DFT results

[PBEsol] CoPdNi2N (space group No. 123): elastic constant C13 = 162.4 GPa, elastic constant C33 = 408.3 GPa, elastic constant C44 = 82.12 GPa, largest spin moment on one atom = 1.530 μB, Poisson's ratio (Hill average) = 0.332, longitudinal speed of sound in a polycrystal = 6.194 km/s
[PET-MAD-S 1.6+D3(BJ) (machine-learned potential)] Al6AsP3Sb2 (space group P1): lowest optical phonon at the zone centre (negative if imaginary) = 67.08 cm⁻¹